Calculations on the (100) face of Al11Mn4 (P-1) (outermost layer Al, subsurface Al and 2 Al and, on the other side, outermost layer Al, subsurface 2 Al) with r²SCAN yield an avg. surface energy γs of 1.54 J/m² and a mean surface stress (fxx + fyy)/2 (tension positive) of 0.4 N/m.

Calculations on the (001) surface of Sc8Te3 (C2/m) (ending in half a plane of Te over 2 Sc and, on the other side, ending in half a plane of Te over Sc and ScTe) with r²SCAN yield an avg. surface energy γs of 0.96 J/m² and a mean surface stress (fxx + fyy)/2 (tension positive) of 0.5 N/m.

With r2SCAN+rVV10, we obtain for the (101) surface of InGa2As3 (Cc) (ending in As over InGa2As) an avg. surface energy γs of 0.78 J/m² and a mean surface stress (fxx + fyy)/2 (tension positive) of 0.6 N/m.

Calculations on the (100) surface of Mg2NiIr5B2 (P4/mbm) (ending in B over Ir and, on the other side, ending in Mg over Ir) with r²SCAN yield an avg. surface energy γs of 2.38 J/m² and a mean surface stress (fxx + fyy)/2 (tension positive) of 1.1 N/m.

Calculations on the (010) face of CuEuIn4 (Cmcm) (outermost layer In, subsurface Eu and, on the other side, outermost layer 2 In, subsurface In) with r²SCAN yield an avg. surface energy γs of 0.74 J/m² and a mean surface stress (fxx + fyy)/2 (tension positive) of 0.9 N/m.

Calculations on the (001) face of Cr3NPt (P-4m2) (outermost layer CrPt, subsurface Cr and, on the other side, outermost layer Cr, subsurface N) with r²SCAN yield an avg. surface energy γs of 1.89 J/m² and a mean surface stress (fxx + fyy)/2 (tension positive) of 1.2 N/m.

Calculations on the (001) face of P3SbSn2Zn2 (C2) (outermost layer half a layer of Sb, subsurface Zn) with r2SCAN+rVV10 yield an avg. surface energy γs of 0.82 J/m², an unoccupied surface-state depth (Ec − Ess) of 0.46 eV and a mean surface stress (fxx + fyy)/2 (tension positive) of 2.1 N/m.

With r²SCAN, we obtain for the (001) face of Co2Gd3Ge4 (C2/m) (outermost layer half a layer of Ge, subsurface Gd) an avg. surface energy γs of 1.20 J/m² and a mean surface stress (fxx + fyy)/2 (tension positive) of 1.4 N/m.